| Crystal | Method | Remark | Result |
|---|---|---|---|
| chalcopyrite MgGeP2(100)/hexagonal K3Sb(10-10), fit 2 | r²SCAN+rVV10 with HSE06 band edges | - | valence band discontinuity ΔEv (positive if higher in MgGeP2) -0.530 eV; conduction band discontinuity ΔEc (positive if higher in MgGeP2) 0.687 eV |
| R-3m NaTlO2(10-14) on Fd-3m Si(111) | r²SCAN+rVV10 with HSE06 band edges | - | valence band discontinuity ΔEv (positive if higher in NaTlO2) -1.88 eV; conduction band discontinuity ΔEc (positive if higher in NaTlO2) -1.17 eV |
| B1 NaI(100)/cubic Si(111) | r²SCAN+rVV10 with HSE06 band edges | - | valence band discontinuity ΔEv (positive if higher in NaI) -2.56 eV; conduction band discontinuity ΔEc (positive if higher in NaI) 0.796 eV |
| cubic InAs(110)/tetragonal CuInSe2(101), fit 2 | r²SCAN+rVV10 with HSE06 band edges | - | valence band discontinuity ΔEv (positive if higher in InAs) 0.160 eV; conduction band discontinuity ΔEc (positive if higher in InAs) -0.291 eV |
| tetragonal ScVO4(110)/TiO2(100) [P42/mnm], fit 2 | r²SCAN+rVV10 with HSE06 band edges | - | valence band discontinuity ΔEv (positive if higher in ScVO4) -0.738 eV; conduction band discontinuity ΔEc (positive if higher in ScVO4) 0.0265 eV |
| γ-Li3PO4(100)/anti-K2NiF4-type Ca4Bi2O(001) | r²SCAN+rVV10 with HSE06 band edges | - | valence band discontinuity ΔEv (positive if higher in Li3PO4) -5.12 eV; conduction band discontinuity ΔEc (positive if higher in Li3PO4) 1.93 eV |
| wurtzite-stannite Cu2HgSiS4(010)/cubic LiI(111) | r²SCAN+rVV10 with HSE06 band edges | - | valence band discontinuity ΔEv (positive if higher in Cu2HgSiS4) 0.227 eV; conduction band discontinuity ΔEc (positive if higher in Cu2HgSiS4) -3.10 eV |
| Cmcm CaSO4(100) on P42/mnm SnO2(110) | r²SCAN+rVV10 with HSE06 band edges | - | valence band discontinuity ΔEv (positive if higher in CaSO4) -0.358 eV; conduction band discontinuity ΔEc (positive if higher in CaSO4) 5.01 eV |
| SiO2(100) [P41212]/cubic GeTe(110) | r²SCAN+rVV10 with HSE06 band edges | - | valence band discontinuity ΔEv (positive if higher in SiO2) -4.28 eV; conduction band discontinuity ΔEc (positive if higher in SiO2) 3.00 eV |
| monoclinic Ta2O5(100)/columbite-type MgNb2O6(100) | r²SCAN+rVV10 with HSE06 band edges | - | valence band discontinuity ΔEv (positive if higher in Ta2O5) -0.128 eV; conduction band discontinuity ΔEc (positive if higher in Ta2O5) -0.624 eV |
| wolframite-type ZnWO4(010)/orthorhombic ScAlN2(110) [wurtzite (10-10)] | r²SCAN+rVV10 with HSE06 band edges | - | valence band discontinuity ΔEv (positive if higher in ZnWO4) -2.47 eV; conduction band discontinuity ΔEc (positive if higher in ZnWO4) -2.34 eV |
| rhombohedral RbNdSe2(10-14)/cubic Ge(100) | r²SCAN+rVV10 with HSE06 band edges | 4f levels left out | valence band discontinuity ΔEv (positive if higher in RbNdSe2) -1.69 eV; conduction band discontinuity ΔEc (positive if higher in RbNdSe2) 0.151 eV |
| orthorhombic Ag2BaSnSe4(001)/trigonal SiO2(01-11) | r²SCAN+rVV10 with HSE06 band edges | - | valence band discontinuity ΔEv (positive if higher in Ag2BaSnSe4) 4.14 eV; conduction band discontinuity ΔEc (positive if higher in Ag2BaSnSe4) -2.85 eV |
| Fm-3m Na2Se(111) on Pm-3m BaSnO3(110) | r²SCAN+rVV10 with HSE06 band edges | - | valence band discontinuity ΔEv (positive if higher in Na2Se) 2.29 eV; conduction band discontinuity ΔEc (positive if higher in Na2Se) 2.65 eV |
| cubic InAs(110)/cubic GaP(110) | r²SCAN+rVV10 with HSE06 band edges | - | valence band discontinuity ΔEv (positive if higher in InAs) 0.293 eV; conduction band discontinuity ΔEc (positive if higher in InAs) -1.63 eV |
| orthorhombic BiNbO4(110)/cubic BAs(110) | r²SCAN+rVV10 with HSE06 band edges | - | valence band discontinuity ΔEv (positive if higher in BiNbO4) -3.50 eV; conduction band discontinuity ΔEc (positive if higher in BiNbO4) -1.11 eV |